{"formula": "tetragonal SnAl2HfO6", "sg": "P4/mmm", "xc": "r²SCAN+rVV10", "calculated band gap [eV]": 1.84}
{"formula": "LaYAl2O6", "sg": "I-42m", "case": "-1% biaxial strain in the (001) plane", "xc": "optB86b-vdW", "calculated band gap [eV]": 3.60}
{"formula": "trigonal InAl2P3", "sg": "P3m1", "xc": "DFT-HSE06", "calculated band gap [eV]": 1.96}
{"formula": "Cd3BeS2Se2", "sg": "P3m1", "xc": "DFT-PBE", "calculated band gap [eV]": 1.01}